Calculated properties

* CS2 (Pnma), at 1.5 GPa: rVV10 wavenumber of the lowest-lying optical phonon at the Brillouin zone centre (negative if imaginary) 33.40 cm-1
* Ta7W (Cmmm): EAM (force field) wavenumber of the lowest-lying optical phonon at the Brillouin zone centre (negative if imaginary) 86.94 cm-1
* Al1 N4 Sc2 Y1 (Cm): PET-OMat-S (machine-learned potential) wavenumber of the lowest-lying optical phonon at the Brillouin zone centre (negative if imaginary) 166.6 cm-1
* Hg5 Se1 Sn1 Te5 (Pm): PET-OMat-S (machine-learned potential) wavenumber of the lowest-lying optical phonon at the Brillouin zone centre (negative if imaginary) -59.66 cm-1
* Co6 Rh1 Ru1 (Pmm2): MACE-MPA-0 (machine-learned potential) wavenumber of the lowest-lying optical phonon at the Brillouin zone centre (negative if imaginary) 107.2 cm-1
* As3 Ga1 In3 Sb1 (Amm2): MACE-MPA-0 (machine-learned potential) wavenumber of the lowest-lying optical phonon at the Brillouin zone centre (negative if imaginary) 38.40 cm-1
* α-Li3N, (0001) plane strained biaxially by -1.2%: PBEsol wavenumber of the lowest-lying optical phonon at the Brillouin zone centre (negative if imaginary) -117.0 cm-1, average electronic part of the relative permittivity 5.986, polarization-averaged long-wavelength refractive index 2.447 [measured: unstrained Li3N (P6/mmm): refractive index = 2.12 (at 589 nm)]
* NaBaSnNbO6 (F-43m): MACE-MPA-0 (machine-learned potential) wavenumber of the lowest-lying optical phonon at the Brillouin zone centre (negative if imaginary) -66.69 cm-1
* Heusler MnNi2Sb (Fm-3m): PET-OMat-S (machine-learned potential) wavenumber of the lowest-lying optical phonon at the Brillouin zone centre (negative if imaginary) 124.4 cm-1
* Cd2Zn4SeTe5 (P3m1): r2SCAN wavenumber of the lowest-lying optical phonon at the Brillouin zone centre (negative if imaginary) 20.18 cm-1
* Co5Ge3 (Cmmm): PET-OMat-S (machine-learned potential) wavenumber of the lowest-lying optical phonon at the Brillouin zone centre (negative if imaginary) 23.12 cm-1
* Al1 Cu1 Si1 Te4 (I-4): PBEsol wavenumber of the lowest-lying optical phonon at the Brillouin zone centre (negative if imaginary) 58.64 cm-1
* wurtzite InN: GFN1-xTB (tight binding) wavenumber of the lowest-lying optical phonon at the Brillouin zone centre (negative if imaginary) 67.90 cm-1
* Al4 Ba1 (I4/mmm), (001) plane strained biaxially by -1.5%: PET-OMAD-S (machine-learned potential) wavenumber of the lowest-lying optical phonon at the Brillouin zone centre (negative if imaginary) 81.25 cm-1
* Li2 Sb4 Sr3 Zn2 (P-3m1): PBEsol wavenumber of the lowest-lying optical phonon at the Brillouin zone centre (negative if imaginary) 22.69 cm-1
* Al1 Co3 Mo2 (Cmmm): MACE-MPA-0 (machine-learned potential) wavenumber of the lowest-lying optical phonon at the Brillouin zone centre (negative if imaginary) 69.85 cm-1